Simulation summary

formula, case, method, remark, result
unfunctionalized NiAl(110), "ordered monolayer of the phosphonic acid C6H7O3P (R-PO(OH)2 → RPO3* + H2, R = phenyl), coverage 3.46 molecules nm⁻², 2 per surface cell", rev-vdW-DF2, "not checked against measurements; the molecules pull a cation off the surface, and may etch it", "monolayer formation energy per molecule from the uncoated substrate and the vapor (negative values favorable) -3.10 eV; areal reaction energy ΔE/A (uncoated surface and gas as reference, ΔE < 0 favorable) -10.7 eV/nm²"
bare Co(0001), "ordered monolayer of the phosphonic acid C10H6F17O3P (R-PO(OH)2 → RPO3H* + ½ H2, R = 1H,1H,2H,2H-perfluorodecyl), 2.72 molecules per nm², 1 per cell", rev-vdW-DF2, not checked against measurements, "monolayer formation energy per molecule from the uncoated substrate and the vapor (negative values favorable) -1.88 eV; areal reaction energy ΔE/A (uncoated surface and gas as reference, ΔE < 0 favorable) -5.1 eV/nm²; WF of the uncoated surface 5.23 eV"
clean h-La2O3(0001) surface, "ordered monolayer of the amine C10H6F17N (R-NH2 → RNH2*, R = 1H,1H,2H,2H-perfluorodecyl), coverage 3.74 molecules nm⁻², 2 per surface cell", BEEF-vdW on rev-vdW-DF2 geometries, not checked against measurements, monolayer formation energy per molecule from the uncoated substrate and the vapor (negative values favorable) -1.38 eV
clean rutile SnO2(110), "ordered monolayer of the thiol C12H10S (R-SH → RS* + H*, R = biphenyl-4-yl, H* on a surface anion), coverage 3.11 molecules nm⁻², 2 per surface cell", BEEF-vdW on rev-vdW-DF2 geometries, not checked against measurements; sensitive to the slab's thickness, monolayer formation energy per molecule from the uncoated substrate and the vapor (negative values favorable) -1.84 eV
bare RuAl(110), "ordered monolayer of the thiol C6HF5S (R-SH → RS* + ½ H2, R = pentafluorophenyl), 2.66 molecules per nm², 1 per cell", BEEF-vdW on rev-vdW-DF2 geometries, "not checked against measurements; r2SCAN+rVV10's magnetism here may be an artefact; a packing with broken molecules is lower, so the layer may not last", monolayer formation energy per molecule from the uncoated substrate and the vapor (negative values favorable) -1.92 eV
unfunctionalized AlN(10-10), "ordered monolayer of the alcohol C18H38O (R-OH → RO* + H*, R = octadecyl, H* on a surface anion), coverage 2.59 molecules nm⁻², 2 per surface cell", r2SCAN+rVV10 on rev-vdW-DF2 geometries, not checked against measurements, monolayer formation energy per molecule from the uncoated substrate and the vapor (negative values favorable) -4.76 eV
clean Cu(110), "ordered monolayer of the thiol C8H18S (R-SH → RS* + ½ H2, R = octyl), coverage 4.46 molecules nm⁻², 2 per surface cell", rev-vdW-DF2, not checked against measurements; without the metal adatoms that real thiolates bind; a thicker slab binds a little more weakly, "monolayer formation energy per molecule from the uncoated substrate and the vapor (negative values favorable) -2.07 eV; areal reaction energy ΔE/A (uncoated surface and gas as reference, ΔE < 0 favorable) -9.2 eV/nm²"
clean Ta(110), "ordered monolayer of the sulfonic acid C8H18O3S (R-SO3H → RSO3* + ½ H2, R = octyl), coverage 5.21 molecules nm⁻², 2 per surface cell", rev-vdW-DF2, not checked against measurements, "monolayer formation energy per molecule from the uncoated substrate and the vapor (negative values favorable) -2.98 eV; areal reaction energy ΔE/A (uncoated surface and gas as reference, ΔE < 0 favorable) -15.5 eV/nm²; WF of the uncoated surface 5.02 eV"
unfunctionalized MgO(100), "ordered monolayer of the carboxylic acid C7H6O2 (R-COOH → RCOO* + H*, R = phenyl, H* on a surface anion), coverage 3.79 molecules nm⁻², 2 per surface cell", r2SCAN+rVV10 on rev-vdW-DF2 geometries, not checked against measurements, monolayer formation energy per molecule from the uncoated substrate and the vapor (negative values favorable) -2.05 eV
clean rutile TiO2(110), "ordered monolayer of the thiol C12H23F3S (R-SH → RS* + H*, R = 12,12,12-trifluorododecyl, H* on a surface anion), coverage 3.92 molecules nm⁻², 3 per surface cell", optB88-vdW on rev-vdW-DF2 geometries, "not checked against measurements; sensitive to the slab's thickness; not every molecule is bonded to the surface; protons moved, so the layer isn't quite the equation's product", monolayer formation energy per molecule from the uncoated substrate and the vapor (negative values favorable) -2.11 eV
bare wurtzite ZnO(10-10), "ordered monolayer of the thiol C12H10S (R-SH → RS* + H*, R = biphenyl-4-yl, H* on a surface anion), 3.98 molecules per nm², 2 per cell", r2SCAN+rVV10 on rev-vdW-DF2 geometries, not checked against measurements, monolayer formation energy per molecule from the uncoated substrate and the vapor (negative values favorable) -2.73 eV
hydroxylated α-phase Al2O3 (1-102) bearing 4.1/nm² terminal OH and 4.1/nm² bridging OH, "ordered monolayer of the aminosilane C14H16F17NSi (O-H* + R-SiMe2(NMe2) → O-SiMe2R* + HNMe2, R = 1H,1H,2H,2H-perfluorodecyl), coverage 2.05 molecules nm⁻², 1 per surface cell", BEEF-vdW on rev-vdW-DF2 geometries, not checked against measurements, monolayer formation energy per molecule from the uncoated substrate and the vapor (negative values favorable) -1.75 eV